Computed values

With HSE06, we obtain for K4Pd2SO5 [Cm] (remark: doubtful: the cell and its end members may not have kept one structure) an energy of mixing from K2PdO3 and K2PdS3 in the C2/m structure of 62.12 meV/atom.